Calculated properties

HSE06 with spin–orbit coupling predicts that electrons in Hf(CN2)2 in Pbcn has a maximum power factor per unit relaxation time (PF/τ) at 900 K of 34 ×10¹⁰ W/(m K² s).
DFT (r2SCAN) gives monoclinic Sn2AuPdLa in P21/m an electric field gradient Vzz at Au of -12.5 ×10²¹ V/m², a gold electric field gradient (EFG) asymmetry parameter of 0.08, a magnitude of the Au quadrupole coupling constant of 166 MHz and a highest NQR transition frequency for Au of 83.0 MHz.
HSE06 with spin–orbit coupling gives hole carriers in hexagonal Ca3BO3As in P63/mmc a maximum power factor per unit relaxation time (PF/τ) at 900 K of 53 ×10¹⁰ W/(m K² s).
r2SCAN with spin–orbit coupling predicts that tetragonal RuCr2V3 in P4/mmm has a Cr orbital moment for magnetization along the c axis of -0.004 μ_B, a Ru orbital moment for magnetization along the c axis of 0.020 μ_B, a mL(Cr) with spins along the a direction of -0.003 μ_B and a mL(Ru) with spins along the a direction of 0.017 μ_B.
DFT (r2SCAN) predicts that the 189Os Mössbauer resonance in tetragonal Ga3OsSc4 in P4/mmm has an osmium nuclear quadrupole coupling e²Qq of 7.48 mm/s, an electric field gradient Vzz at Os of 10.5 ×10²¹ V/m² and an osmium electric field gradient (EFG) asymmetry parameter of 0.00.
r2SCAN with spin–orbit coupling predicts that electrons in Bi2WO4(TeO3)2 in C2/c has a S (300 K, doping 1e+21 cm⁻³) of -35 μV K⁻¹.
r2SCAN with spin–orbit coupling predicts that orthorhombic Co3B in Cmcm has a B orbital magnetic moment (spin quantization axis along b) of -0.002 μ_B and a mL(B) with spins along the a direction of -0.001 μ_B.
r2SCAN with spin–orbit coupling predicts that tetragonal GaMnNi2 in I4/mmm has a magnetocrystalline anisotropy energy per unit volume of -0.33 MJ/m³ and an E_MAE of -0.033 meV per magnetic atom. When GaMnNi2 (martensite) is measured, the magnetic anisotropy constant is 0.117 MJ/m³.
r2SCAN+rVV10 with HSE06 band edges gives BiTeI on Mo0.75W0.25S2 (remark: this method failed a lab check: barrier for holes) a valence band offset of Mo0.75W0.25S2 with respect to BiTeI of 0.152 eV.
r2SCAN+rVV10 predicts that the 197Au Mössbauer spectrum of K5AuO2 in Cmcm has a QS(Au) of 0.32 mm/s, an electric field gradient Vzz at Au of 2.90 ×10²¹ V/m² and a gold electric field gradient (EFG) asymmetry parameter of 0.53.
r2SCAN with spin–orbit coupling predicts that monoclinic Ba3Ge2N2 in P21/m (remark: The undoped crystal's own electrons and holes change the coefficient by 10 μV/K or more up to 10²¹ per cm³ at 300 K, up to 10²¹ at 600 K and up to 10²¹ at 900 K, and the second set's often at heavier doping and lower temperature too. Those values, of which some even have their sign reversed, hang on the overlap, and on giving electrons and holes the same relaxation time. r2SCAN can close a real gap. HSE06 gives these bands no gap) has an undoped Seebeck coefficient at 300 K in the density-of-states scattering model of -11 μV K⁻¹.
r2SCAN+rVV10 predicts that rhombohedral In2Zn3Se6 in R3 has a single-axis rms displacement u_rms (Zn, 0 K) of 0.050 Å, a single-axis rms displacement u_rms (In, 0 K) of 0.042 Å and a single-axis rms displacement u_rms (Se, 0 K) of 0.044 Å.
r2SCAN with HSE06 band edges predicts that vanadium at the niobium position in cubic NbGaBa2O6 in Fm-3m (in the growth that favours it most) (remark: further charges may be stable) has a defect formation energy E^f for a mid-gap Fermi level of 1.82 eV.
hybrid DFT (HSE06) gives hydrogen in an interstitial position in tetragonal ordered BeSn0.5Si0.5As2 in I-4 a (1+/1-) transition level above the valence band of 0.76 eV and a (1+/1-) transition level below the conduction band of 0.55 eV.
r2SCAN with spin–orbit coupling predicts that holes in YGaO3 in P63/mmc has a maximum power factor per unit relaxation time (PF/τ) at 300 K of 8.8 ×10¹⁰ W/(m K² s).
HSE06 with spin–orbit coupling predicts that the InAlN (18.75% In)/AlGaN (93.75% Al) heterojunction (substrate: GaN(0001)) (remark: this method failed a lab check: barrier for holes) has a valence band offset of In0.1875Al0.8125N with respect to Al0.9375Ga0.0625N of 0.067 eV.
DFT (r2SCAN) gives Y2IrB10 in Pbam an energy of the lowest-lying plasmon of 18.64 eV and a hyperbolic spectral bandwidth Δ(ħω) of 0.00 eV.
r2SCAN with spin–orbit coupling predicts that hole carriers in trigonal ZnS in P3m1 has a S (300 K, doping 1e+18 cm⁻³) of 559 μV K⁻¹, a S (300 K, doping 1e+19 cm⁻³) of 364 μV K⁻¹, a S (300 K, doping 1e+20 cm⁻³) of 187 μV K⁻¹ and a S (300 K, doping 1e+21 cm⁻³) of 62 μV K⁻¹.
DFT (r2SCAN) gives orthorhombic Pd3CaBa2O6 in Fmmm (at 300 K) a median MFP of heat-carrying phonons of 5.3 nm, a median velocity of the phonons responsible for heat conduction of 1.9 km/s and a median phonon lifetime (heat-carrying modes) of 3.1 ps.
r2SCAN+rVV10 gives monoclinic Bi5Au2Ca4 in P2/m an electric field gradient Vzz at Au of 30.5 ×10²¹ V/m², a gold electric field gradient (EFG) asymmetry parameter of 0.59, a magnitude of the Au quadrupole coupling constant of 403 MHz and a highest NQR transition frequency for Au of 213 MHz.
r2SCAN+rVV10 with HSE06 band edges gives Fm-3m CeO2(110) on P-43m Cu3TaSe4(110) a valence band offset of CeO2 with respect to Cu3TaSe4 of -1.69 eV and a conduction band offset of CeO2 with respect to Cu3TaSe4 of -0.61 eV.
DFT (r2SCAN) predicts that orthorhombic Au2RhMg5 in Pbam has an electric field gradient Vzz at Au of 18.6 ×10²¹ V/m², a gold electric field gradient (EFG) asymmetry parameter of 0.01, a magnitude of the Au quadrupole coupling constant of 246 MHz and a highest NQR transition frequency for Au of 123 MHz.
r2SCAN+rVV10 with HSE06 band edges predicts that Gd on Ca's site in Ca3In2As4 in Pnnm (site 2a at 0 0 0, in the growth that favours it most) has a defect formation energy E^f for a mid-gap Fermi level of 0.60 eV.
DFT (r2SCAN) predicts that the 197Au Mössbauer resonance in tetragonal Au4Yb in I4/m has a QS(Au) of -0.82 mm/s, an electric field gradient Vzz at Au of -7.49 ×10²¹ V/m² and a gold electric field gradient (EFG) asymmetry parameter of 0.47.